First-principles data

| compound | symmetry | system | functional | result |
|---|---|---|---|---|
| monoclinic potassium hydrosulfide | P2₁/m | +2.4% biaxial strain parallel to (001) | PET-OMAD-S (machine-learned potential) | energy relative to the unstrained cell 2.770 meV/atom; mean in-plane stress, positive in tension 0.782 GPa |
| Ge3Si5 | R3m | +1.6% uniaxial strain along [0001], other dimensions held | optPBE-vdW | energy relative to the unstrained cell 2.756 meV/atom; uniaxial stress, positive in tension 2.586 GPa |
| monoclinic Cs₅F₄Cl | C2/m | +2.25% [100]/[010] shear strain | r²SCAN+D3(BJ)-ATM | energy relative to the unstrained cell 0.738 meV/atom; shear stress 0.356 GPa |
| tetragonal Rb₂AuH₅ | I4mm | +2.4% biaxial strain parallel to (001) | PET-MAD-S 1.6+D3(BJ) (machine-learned potential) | energy relative to the unstrained cell 1.607 meV/atom; mean in-plane stress, positive in tension 0.620 GPa |
| tetragonal BeZnGe₂As₄ | I-4 | uniaxially strained by -1% along [110] | WC | energy relative to the unstrained cell 0.818 meV/atom; uniaxial stress, positive in tension -1.221 GPa |
| trigonal V₂TiSiC₄ | P3m1 | uniaxially strained by +2.25% along [0001] | MACE-MPA-0 (machine-learned potential) | energy relative to the unstrained cell 3.311 meV/atom; uniaxial stress, positive in tension 4.142 GPa |
| SiC | Imm2 | +3% biaxial strain in the (001) plane | PET-OMat-S+D3(BJ) (machine-learned potential) | energy relative to the unstrained cell 30.71 meV/atom; mean in-plane stress, positive in tension 13.06 GPa |
| tetragonal LiCdPTe₄ | I-4 | -2.4% axial strain along [110] at fixed cross-section | DFT (LDA) | energy relative to the unstrained cell 1.669 meV/atom; uniaxial stress, positive in tension -0.699 GPa |
| paratellurite (tellurium dioxide) | - | -3% biaxial strain parallel to (110) | DFT-PBEsol | energy relative to the unstrained cell 13.89 meV/atom; mean in-plane stress, positive in tension -5.748 GPa |
| Cs2H2FCl3 | Fmm2 | +2.4% uniaxial strain along [100], other dimensions held | AM05 | energy relative to the unstrained cell 0.641 meV/atom; uniaxial stress, positive in tension 0.387 GPa |
| CdI2-type silicon disulfide | - | uniaxially strained by +0.5% along [11-20] | vdW-DF3-opt2 | energy relative to the unstrained cell 0.262 meV/atom; uniaxial stress, positive in tension 0.927 GPa |
| orthorhombic CdBe₂S₂Se | Imm2 | uniaxially strained by -1.6% along [100] | DFT-PBEsol | energy relative to the unstrained cell 1.584 meV/atom; uniaxial stress, positive in tension -1.795 GPa |